Calculated properties

H2O adsorbed on the Mo(110) surface by rev-vdW-DF2 (remark: this method missed its lab check on binding energies) => free energy of adsorption with harmonic vibrational contributions at 200 °C and 10 Pa 0.38 eV, free energy of adsorption with harmonic vibrational contributions at 300 °C and 10 Pa 0.59 eV, free energy of adsorption with harmonic vibrational contributions at 400 °C and 10 Pa 0.80 eV